Computed values

Crystal; Case; Functional; Remark; E(parent bulk) − E(monoclinic P21/c bulk) [meV per cation]
freestanding (100)-oriented tetragonal HfO₂ (P42/nmc) thin film with a thickness of 6 cation layers; indexed on a 3.6 × 3.6 × 5.2 Å cell, bare; LDA on r2SCAN+rVV10 geometries; not checked against measurements; 114.6
freestanding (112)-oriented tetragonal ZrO₂ (P42/nmc) thin film with a thickness of 8 cation layers; indexed on a 3.6 × 3.6 × 5.2 Å cell, with 1 × (O replaced by NH) on each face per 37 Å² cell; PBEsol on r2SCAN+rVV10 geometries; not checked against measurements; 78.7
freestanding (001)-oriented tetragonal Hf₀.₅Zr₀.₅O₂ (P42/nmc) thin film with a thickness of 2 cation layers; indexed on a 3.6 × 3.6 × 5.2 Å cell, Hf and Zr in alternate planes, in-plane lattice relaxed, with areas as cut, bare, held to its symmetry; r2SCAN on r2SCAN+rVV10 geometries; not checked against measurements; 113.7